DFT results

| Crystal | Symmetry | Theory | Result |
|---|---|---|---|
| Pt6SnBi | P4/mmm | DFT-r2SCAN | ρλ product along the least favorable axis 30.1 ×10⁻¹⁶ Ω m² |
| AgCuF4 | P21/c | DFT-HSE06 | largest absolute integrated magnetization in any Cu atomic sphere 0.81 μB; largest absolute integrated magnetization in any Ag atomic sphere 0.61 μB; largest absolute integrated magnetization in any F atomic sphere 0.12 μB |
| Zr2Rh5Si3 | Cmc21 | DFT-r2SCAN | mean atoms-in-molecules (AIM) charge on Zr 1.73 e; mean atoms-in-molecules (AIM) charge on Rh -0.93 e; mean atoms-in-molecules (AIM) charge on Si 0.40 e |
| Sr6InCr(BO3)6 | R-3 | r2SCAN+U | magnetic moment on the chromium atom 2.44 μB |
| Ir2Ga | C2/m | DFT-r2SCAN | density of states at the Fermi level 0.55 per eV per atom |
| Sc2MgPt3 | P4/mmm | DFT-r2SCAN | density of states at the Fermi level 0.43 per eV per atom |
| CuGeP2 | I-42d | DFT-r2SCAN | mean atoms-in-molecules (AIM) charge on Cu 0.29 e; mean atoms-in-molecules (AIM) charge on Ge 0.70 e; mean atoms-in-molecules (AIM) charge on P -0.50 e |
| Bi(NO3)3 | P21/c | r2SCAN+rVV10 | b-axis hole effective mass 4.9 m_e; effective mass of holes at 3° to the ab-plane normal 8.6 m_e; m* of holes at 3° from the a-axis 31 m_e |
| Cs3Ac3PuO8 | R-3m | r2SCAN+U | magnetic moment on the plutonium atom 3.59 μB |
| Rh4AlSi3 | R3 | DFT-r2SCAN | absorption cross section per unit volume of a small sphere in water from 400 to 700 nm 9.8 μm²/μm³; absorption cross section per unit volume of a small sphere in water from 700 to 1350 nm 5.8 μm²/μm³ |
| C13H13N3OS | P21 | r2SCAN+rVV10 | E_hull 206 meV per atom; cohesion energy 4.95 eV per atom; theoretical density 1.50 g/cm^3 |
| La2FeSnO6 | R-3 | r2SCAN+U | theoretical density 6.91 g/cm^3 |